4H-SiC (P6_3mc, no. 186), Si-vacancy pair (Si_C–V_C), on the hexagonal site of C and the quasi-cubic site of C, net spin 0 μB at charge 0 and 1 μB at charge -1 / HSE06 (remark: from an extrapolated curve; such barriers missed their lab check, and real ones can be far lower) / ΔE_b for hole capture, q = -1 (classical, from potential energy curves along the configuration coordinate) 2.48 eV
Ta-O bond breaking by H2O, with assistance from NH3, in the water-solvated TaO(OH)2-OTaO(OH)2 cluster model of Ta2O5, 3 further explicit waters, etchant at 1 mol/L, hydrolysis / PBE0-D3(BJ)/SMD//B3LYP-D4 (remark: this method missed its lab check; no saddle was found, so a constrained structure stands in for it; includes the metal's uptake of water; the metal may hold too few waters; forms with a further bridge, which can be much lower, were left out) / ΔG‡ (Ta–O cleavage, 25 °C, vs. separated reactants) -39.0 kJ mol⁻¹
hydroxylated α-Al2O3(0001) (15.3 bridging OH/nm²), band of the O-H stretch of hydrogen-bonded OH bonded to two Al (one mode per cell) at the reacting site after the step O-H* + SiH3(NSi2H6) → O-SiH3* + disilazane, 1.4 nm² cell / r2SCAN+rVV10 (remark: such values missed their lab check in r2SCAN+rVV10; the product may have lower forms; rough for a hydrogen-bonded group) / anharmonic wavenumber ν̃_anh (Morse approximation) 3573 cm-1
Cu3Au (Pm-3m, no. 221), cleavage along the (100) plane, L12 structure, cut between atomic planes 1.87 Å apart, with Cu outermost on one side and Cu and Au on the other / r2SCAN+rVV10 on r2SCAN geometries (remark: not checked against measurements) / Griffith work of fracture after relaxation in a 1×1 in-plane cell (both fracture surfaces together) 3.67 J/m² / sum of the unrelaxed surface energies of the two cleavage faces (γ_1 + γ_2) 3.73 J/m² / maximum traction under rigid separation (estimated at the r2SCAN peak-traction opening) 23.0 GPa
Si(100)-(2×1), with one F on each dimer atom, one impact of a neutral 35 eV Ar atom, incident along the normal, aimed at a point 0.1 Å from the highest atom, which is F, on a line that passes 0.11 Å from F 1.5 Å above the top and 0.60 Å from Si at the top, slab at 0 K, depths below the host's highest atom, negative above it / r2SCAN molecular dynamics (remark: one trajectory, not a mean) / potential energy change at 479.4 fs 15.83 eV / potential energy change at 521.4 fs 14.74 eV
isolated Hf adatom at the A-type step (square microfacet) of Co(0001) / transition-state theory on r2SCAN+rVV10 with RPBE's prefactor (remark: this method missed its lab check on barriers) / Γ_edge per path for hops along the step foot at 25 °C 2.1e+10 s⁻¹ / Γ_edge per path for hops along the step foot at 100 °C 4.9e+10 s⁻¹
clean Cu(111), surface Cu atom (bonded to 9 Cu, and to Ga and I of the adsorbate; level with the adsorbate-free surface's top heavy atom) beside reacted GaI3 (split into GaI (on Cu) and 2 × I (on Cu)), coverage 1.14 per nm² / r2SCAN ΔSCF on r2SCAN+rVV10 geometries (remark: its lab check passed, but had no case like this; other products may be lower) / Cu 2p3/2 core-level binding energy relative to E_F (calibrated against one experimental peak) 932.79 eV / ΔE_B(Cu 2p3/2) relative to the substrate line -0.01 eV / initial-state term of ΔE_B(Cu 2p3/2) relative to the substrate line -0.13 eV / screening component of the substrate-referenced copper 2p3/2 binding-energy shift 0.12 eV
a W vacancy near the interface of amorphous HfO2 on monolayer WS2, 3.1 Å into the monolayer WS2 from interface 2, at a site bonded to 6 S, Fermi level at the VBM of monolayer WS2, against bcc W / HISS (remark: one site in one model; the carrier is trapped on other atoms nearby; a hybrid's energy for a metal is a doubtful reference; not checked against measurements) / E^f (q = -1) 8.43 eV / E^f (q = -2) 9.71 eV / E^f (q = -3) 11.63 eV